Simulation summary

FeCoPdNi (P2/m, monoclinic) by SevenNet-l3i5 (machine-learned potential) => ΔH_f 0.04 eV atom⁻¹
RbAgCdS2 (P2/c, monoclinic) by r2SCAN => ΔH_f -0.82 eV atom⁻¹
Hf3Pt (Pm-3n, cubic) by PET-OMat-S (machine-learned potential) => ΔH_f -0.52 eV atom⁻¹
La4AlSiNO8 (P21/c, monoclinic) by HSE06 => ΔH_f -3.24 eV atom⁻¹
SrCaNI (R-3m, rhombohedral) by HSE06 => ΔH_f -1.22 eV atom⁻¹
FeCo4Ga (C2/m, monoclinic) by PBEsol => ΔH_f -0.06 eV atom⁻¹
C7H5As (Pc, monoclinic) by LDA (remark: doubtful: it includes the strain energy of another functional's geometry) => ΔH_f 0.34 eV atom⁻¹
FeNiS (P-3m1, trigonal) by SOGGA (remark: doubtful: it includes the strain energy of another functional's geometry) => ΔH_f -0.21 eV atom⁻¹